DFT results

With strained cells' stresses (r²SCAN+rVV10), we obtain for CsLi2Sb in Pmmn, #59 (temperature: 300, carriers: electrons, doping: 19) an AMSET input longitudinal modulus of 32 GPa.